Computed values

AlN (10-10) face with all top aluminum sites singly occupied by OH and all top nitrogen sites singly occupied by hydrogen, Hf atom (bonded to 4 Cl, and to 2 O of the surface) of intact adsorbed HfCl4, at a coverage of 1.08/nm² | r2SCAN on r2SCAN+rVV10 geometries (remark: the surface is metastable, as it has a lower form) | ground-state Bader charge of Hf: 2.49 e | Bader charge of Hf with the core hole (hole charge included): 2.52 e | Bader electron gain ΔN of the adsorbate in response to core ionization (overestimates the transferred charge): 0.22
gaseous PCl(NHMe), name: chloro(methylamido)phosphorus | ωB97M-V//ωB97X-D3(BJ) (remark: not checked against measurements) | first adiabatic ionization energy: 6.79 eV
aluminum antimonide (No. 216), (111) intrinsic stacking fault, ε$_{∥}$ = +2% (biaxial, in-plane, tension positive), repeat distance 49 Å | HSE06 on r2SCAN geometries (remark: not checked against measurements) | calculated reference band gap, defect-free bulk: 1.442 eV
HZO (No. 7), silicon atom occupying a hafnium lattice site, polar orthorhombic phase, Hf and Zr in alternate (001) planes, charge -1, spin 1/2, about C1 symmetry, nucleus: O with 1 Si at 1.67 Å, 1 Hf at 2.17 Å and 1 Zr at 2.24 Å, 1.67 Å from the atom with the most spin | r2SCAN on HSE06 geometries (remark: the sign means little, as η is near 1) | nuclear quadrupole coupling constant of ¹⁷O: -2.99 MHz